crystal, symmetry, case, method, remark, result
m-hafnia, -, Ca–F complex (Ca_Hf–F_i), HSE06, Ca_Hf–F_i can rearrange into a lower defect; F_i can rearrange into a lower defect, E_bind (> 0 is attractive) for (Ca_Hf–F_i)[3−] formed from Ca_Hf[2−] + F_i[−] 0.12 eV
ZnBe2S3, Fdd2, Cr on Zn's site, r2SCAN with HSE06 band edges, -, ZPL energy for hole capture by the -1 charge state 2.75 eV; Franck–Condon shift for hole capture at charge -1 0.28 eV; mean phonon energy ħω for hole capture at q = -1 58 meV; lower bound on the electron–phonon coupling strength (Huang–Rhys S) for hole capture at defect charge -1 4.9; classical barrier height Eb for nonradiative h⁺ capture at q = -1 5.42 eV; peak photon energy emitted if hole capture by the -1 charge state is radiative 2.47 eV
CsHg2PuBr8, "P-1, #2", -, r2SCAN+rVV10, -, volume per atom 35.8 Å³/atom
magnesium metasilicate, "Pbca, #61", "substitutional P impurity at the Si site, Wyckoff position 8c at (0.05, 0.73, 0.66)", r2SCAN with HSE06 band edges, -, (0/+) donor level above the valence band 5.15 eV; (0/+) donor level below the conduction band 1.62 eV
tetragonal yttrium niobate, -, H interstitial, DD-RSH-CAM, -, (0/+) donor level above the valence band 4.81 eV; (0/+) donor level below the conduction band 1.82 eV; (−/0) acceptor level above the valence band 5.10 eV; (−/0) acceptor level below the conduction band 1.53 eV
(010) Ba3Al4O9 surface, "P-1, #2", "top layer Ba, then O, from the bulk band edges", r²SCAN, -, electron affinity (EA) -0.04 eV
Mg2P2Se6, "R-3, #148", "vacant Se site, growth conditions most conducive to defect formation", r2SCAN+rVV10 with HSE06 band edges, further charges may be stable, E_form (EF at midgap) 1.01 eV
Hf2ZrPt4Sb4, "I-42m, #121", "substitutional Ge impurity at the Sb site, reduced coordinates (0, 0, 0.27), position 4e", HSE06, -, (−/0) acceptor level above the valence band 0.02 eV; (−/0) acceptor level below the conduction band 1.45 eV
HZO, "Pc, #7", "La–Ta complex (La_Zr–Ta_Hf), modeled as an ordered alloy", HSE06, -, metastable (2−/−) double acceptor level above the valence band 5.16 eV; metastable (2−/−) double acceptor level below the conduction band 0.42 eV; metastable (3−/2−) triple acceptor level above the valence band 5.14 eV; metastable (3−/2−) triple acceptor level below the conduction band 0.44 eV
TmCoSn, Pnma, "(101) surface, ending in TmSn over Tm", r²SCAN, -, work function 3.51 eV
strontium thioaluminate, "Fddd, #70", native Al interstitial, r2SCAN with HSE06 band edges, -, ZPL energy for hole capture by the -1 charge state 2.85 eV; Franck–Condon shift for hole capture at charge -1 0.78 eV; peak photon energy emitted if hole capture by the -1 charge state is radiative 2.08 eV; emission FWHM at 300 K for hole capture in charge state -1 0.50 eV
(001) KPb2Br5 surface, "I4/mcm, #140", "top layer half a layer of K, then 2 Br, from the bulk band edges", r2SCAN+rVV10, -, ionization energy 5.79 eV
Ag2BeGeS4, "I-4, #82", antisite Ge on the S sublattice, r2SCAN with HSE06 band edges, -, number of unpaired electrons (q = +2) 0.00; number of unpaired electrons (q = +1) 1; number of unpaired electrons (q = 0) 0.00; number of unpaired electrons (q = -1) 1; number of unpaired electrons (q = -2) 0.00
B2 ScPt, Pm-3m, "(100) surface, ending in Sc over Pt", r²SCAN, -, work function 3.75 eV
cubic lanthana, -, "substitutional Zr impurity at the La site, Wyckoff site 8a, x = 0, y = 0, z = 0", r2SCAN with HSE06 band edges, -, emission FWHM at 300 K for hole capture in charge state 0 0.55 eV
(100) YRu2Zn20 surface, "Fd-3m, #227", "top layer 2 Zn, then YZn4", r²SCAN, -, work function 3.66 eV
magnesium silicon phosphide, "Pna2_1, #33", "vacant Mg site, growth conditions most conducive to defect formation", r2SCAN with HSE06 band edges, further charges may be stable, E_form (EF at midgap) 2.04 eV
(101) Cu2GaBSe4 surface, "I-4, #82", "top layer Se, then B, Se and Ga, from the bulk band edges", HSE06, -, ionization energy 5.80 eV
(0001) NaZr2AsTe2 surface, "R-3m, #166", "top layer half a layer of Na, then Te", r2SCAN+rVV10, -, mean of the two principal surface stresses (tension positive) 0.1 N/m
weberite-type Gd3NbO7, "C222_1, #20", -, r²SCAN, -, formation enthalpy -3.56 eV atom⁻¹
ZnAl10O16, "R3m, #160", substitutional Li impurity at the Zn site, r2SCAN with HSE06 band edges, further charges may be stable, (−/0) acceptor level above the valence band 1.43 eV; (−/0) acceptor level below the conduction band 4.98 eV
MgZn2(AsO4)2, "P2_1/c, #14", substitutional Li impurity at the Zn site, r2SCAN with HSE06 band edges, further charges may be stable, (−/0) acceptor level above the valence band 1.53 eV; (−/0) acceptor level below the conduction band 3.36 eV
(110) hafnium titanate surface, "I4_1md, #109", "top layer 2 O, then HfTi, from the bulk band edges", HSE06, -, ionization energy 8.40 eV
Rb2NaAl6F21, "C2, #5", "substitutional O impurity at the F site, Wyckoff position 4c at (0.03, 0.65, 0.29)", r2SCAN with HSE06 band edges, "By its imaginary polar vibration the perfect crystal would distort at 0 K, and these numbers are for the undistorted form", (0/+) donor level above the valence band 1.47 eV; (0/+) donor level below the conduction band 8.10 eV; (−/0) acceptor level above the valence band 4.33 eV; (−/0) acceptor level below the conduction band 5.23 eV
YNiGa2, "Cmcm, #63", Cu as a dilute alloying solute, r²SCAN, it replaces Ni; with a chemical potential of -0.46 eV for the replaced atom, dissolution energy from the elemental solute 0.03 eV
CaFe2O4-type BaLa2O4, -, "substitutional Mg impurity at the La site, Wyckoff position 4c at (0.07, 0.25, 0.89)", HSE06, -, (−/+) transition level above the valence band 0.96 eV; (−/+) transition level below the conduction band 3.59 eV
(010) δ-Ni3Sb surface, -, "top layer 2 Ni, then NiSb", r²SCAN, -, work function 4.60 eV
Hf3TiO8, "I-42m, #121", "vacant O site, Wyckoff position 8i (0.21, 0.21, 0.16)", HSE06, -, (0/2+) transition level above the valence band 4.32 eV; (0/2+) transition level below the conduction band 0.84 eV; (−/0) acceptor level above the valence band 4.32 eV; (−/0) acceptor level below the conduction band 0.84 eV
Ba2InO3F, P4/nmm, "O vacancy, site 4f at 0.75 0.25 0.26, in the growth that favours it most", r2SCAN with HSE06 band edges, further charges may be stable, formation energy in the +2 charge state with the Fermi level at the valence band maximum -2.78 eV; formation energy in the +1 charge state with the Fermi level at the valence band maximum -0.92 eV; formation energy in the 0 charge state with the Fermi level at the valence band maximum 1.13 eV
(110) iron distannide surface, "I4/mcm, #140", "top layer half a layer of Sn, then Sn", r²SCAN, -, mean of the two principal surface stresses (tension positive) 2.0 N/m
GdGa0.875V0.125O3, "Pnma, #62", random substitutional alloy, r2SCAN+U, -, average V–O bond length 2.01 Å; average Ga–O bond length 1.99 Å
MgHgSn2As4, "I-4, #82", substitutional La impurity at the Hg site, HSE06, further charges may be stable, (0/+) donor level above the valence band 0.46 eV; (0/+) donor level below the conduction band 0.00 eV